First-principles data

amorphous Si3N4 with 4.3 NH2 and 4.3 NH per nm², reaction N-H* + Ru(tmm)(CO)3 → N-Ru(CO)3(tmm·H)* (Ru(tmm)(CO)3 = tricarbonyl(trimethylenemethane)ruthenium) at a full inhibitor layer of pivalic acid (bound by tBuCOOH + NH2* → C5H9O2* + NH3; 3.4 per nm²), less one molecule per cell,, 1.16 nm² cell, gas at 10 Pa / transition-state theory on rev-vdW-DF2//r2SCAN+rVV10 (remark: not checked against measurements; from a constrained structure, not a true saddle; its edge-sharing tetrahedra may be unusually reactive; one patch of a glass that a learned potential made; the slab has a lower form; with estimated vibrations) / log k (base 10, k in s⁻¹) for the surface reaction from the adsorbed state at 250 °C: -9.3
amorphous HfO2 with 6.7 OH per nm², reaction SiMe2(tBu)(NMe2) → SiMe2(tBu)* + NMe2* (with further changes of bonds; SiMe2(tBu)(NMe2) = (tert-butyl)(dimethylamino)dimethylsilane), 1.19 nm² cell, gas at 10 Pa / transition-state theory on HSE06-D3(BJ)//r2SCAN+rVV10 (remark: r2SCAN+rVV10 missed its lab check on sticking probabilities; a lower path may exist; one patch of a glass that a learned potential made; with estimated vibrations) / log k (base 10, k in s⁻¹) for the surface reaction from the adsorbed state at 250 °C: -10.3
clean W(110) surface, reaction [CH3O3S]* + HfCl4 → Cl* + [CH3O3S]HfCl3* at a full inhibitor layer of methanesulfonic acid (bound by MeSO3H → CH3SO3* + ½ H2; 6.1 per nm²), less one molecule per cell,, 1.48 nm² surface unit cell, gas-phase pressure of 10 Pa / transition-state theory on optB88-vdW//r2SCAN+rVV10 (remark: not checked against measurements; an unconfirmed saddle; with estimated vibrations) / log k (base 10, k in s⁻¹) for the surface reaction from the adsorbed state at 250 °C: 5.9
a-Al₂O₃ with an OH site density of 7.2 sites/nm², reaction O-H* + HfCpCl3 → O-HfCl3* + CpH (HfCpCl3 = trichloro(cyclopentadienyl)hafnium), 1.11 nm² surface unit cell, gas-phase pressure of 10 Pa / transition-state theory on rev-vdW-DF2//r2SCAN+rVV10 (remark: this method missed its lab check on sticking probabilities; a higher saddle may lie on the way; includes a surface proton's move; one patch of a glass that a learned potential made; other bonds change too; the slab has a lower form; with estimated vibrations) / log k (base 10, k in s⁻¹) for the surface reaction from the adsorbed state at 250 °C: 3.0
clean Mo(110) surface, reaction MoO2Cl2 → MoO2Cl* + Cl* at a full inhibitor layer of trimethoxy(propyl)silane (bound by Si(nPr)(OMe)3 → SiC5H13O2* + CH2O* + ½ H2; 2.0 per nm²), 1.54 nm² surface unit cell, gas-phase pressure of 10 Pa / transition-state theory on rev-vdW-DF2//r2SCAN+rVV10 (remark: not checked against measurements; from a constrained structure, not a true saddle; the adsorbed precursor is ionized, so this holds only at about one per cell; the inhibitors move aside, over an unknown barrier; the top may be a constrained point on the way into the layer; with estimated vibrations) / log k (base 10, k in s⁻¹) for the surface reaction from the adsorbed state at 400 °C: 7.3
methyl-terminated amorphous SiO₂ with residual OH (2.8 Si-CH₃ and 1.4 OH per nm²), a model of SiOCH, reaction [C4H7O2]* + Ru(tmm)(CO)3 → [C4H7O2]Ru(tmm)(CO)2* + CO (Ru(tmm)(CO)3 = tricarbonyl(trimethylenemethane)ruthenium) at a full inhibitor layer of butanoic acid (bound by nPrCOOH + OH* → C4H7O2* + H2O; 0.7 per nm²), 1.45 nm² surface unit cell, gas-phase pressure of 10 Pa / transition-state theory on HSE06-D3(BJ)//r2SCAN+rVV10 (remark: not checked against measurements; an unconfirmed saddle; one patch of a glass that a learned potential made; the slab may have a lower form; with estimated vibrations) / log k (base 10, k in s⁻¹) for the surface reaction from the adsorbed state at 250 °C: -6.0
a-Ta₂O₅ with an OH site density of 4.7 sites/nm², reaction [C2H3O2]* + HfCl4 → Cl* + [C2H3O2]HfCl3* at a full inhibitor layer of acetic acid (bound by AcOH + OH* → C2H3O2* + H2O; 3.9 per nm²), less one molecule per cell,, 1.27 nm² surface unit cell, gas-phase pressure of 10 Pa / transition-state theory on ωB97M-V//r2SCAN+rVV10 (remark: not checked against measurements; from a constrained structure, not a true saddle; one patch of a glass that a learned potential made; the slab has a lower form; with estimated vibrations) / log k (base 10, k in s⁻¹) for the surface reaction from the adsorbed state at 250 °C: 10.5
bare TiN(100), reaction [C2H6N]* + RuCp2 → C5H5* + [C2H6N]Ru(C5H5) (RuCp2 = bis(cyclopentadienyl)ruthenium) at a full inhibitor layer of bis(dimethylamino)dimethylsilane (bound by SiMe2(NMe2)2 → SiC4H12N* + C2H6N*; 1.1 per nm²), 1.78 nm² cell, gas at 10 Pa / transition-state theory on optB88-vdW//r2SCAN+rVV10 (remark: not checked against measurements; a structure isn't fully relaxed; an upper limit; from a constrained structure, not a true saddle; its electronic state is in doubt; with estimated vibrations) / log k (base 10, k in s⁻¹) for the surface reaction from the adsorbed state at 250 °C: -20.9
clean Ru(0001) surface, reaction Ti(NMe2)4 → C8H23N4Ti* + H* (by C-H scission; Ti(NMe2)4 = tetrakis(dimethylamido)titanium) at a full inhibitor layer of acetylacetone (enol) (bound by Hacac → C5H7O2* + ½ H2; 2.5 per nm²), 1.57 nm² surface unit cell, gas-phase pressure of 10 Pa / transition-state theory on optB88-vdW//r2SCAN+rVV10 (remark: not checked against measurements; the inhibitors move aside, over an unknown barrier; with estimated vibrations) / log k (base 10, k in s⁻¹) for the surface reaction from the adsorbed state at 250 °C: -5.7
clean Cu(111) surface, reaction [C4H4N]* + HfCp(NMe2)3 → NMe2* + [C4H4N]Hf(C5H5)(NMe2)2* (HfCp(NMe2)3 = (cyclopentadienyl)tris(dimethylamido)hafnium) at a full inhibitor layer of pyrrole (bound by pyrrole → C4H4N* + ½ H2; 4.0 per nm²), less one molecule per cell,, 1.48 nm² surface unit cell, gas-phase pressure of 10 Pa / transition-state theory on optB88-vdW//r2SCAN+rVV10 (remark: not checked against measurements; from a constrained structure, not a true saddle; with estimated vibrations) / log k (base 10, k in s⁻¹) for the surface reaction from the adsorbed state at 250 °C: 5.6
a-InGaZnO₄ with an OH site density of 6.9 sites/nm², reaction HfCl4 → HfCl3* + Cl* at a full inhibitor layer of butanethiol (bound by BuSH + OH* → C4H9S* + H2O; 5.2 per nm²), 1.16 nm² surface unit cell, gas-phase pressure of 10 Pa / transition-state theory on HSE06-D3(BJ)//r2SCAN+rVV10 (remark: not checked against measurements; a surface atom is drawn up, over an unknown barrier; from a constrained structure, not a true saddle; one patch of a glass that a learned potential made; the slab has a lower form; the top may be a constrained point on the way into the layer; with estimated vibrations) / log k (base 10, k in s⁻¹) for the surface reaction from the adsorbed state at 250 °C: 3.6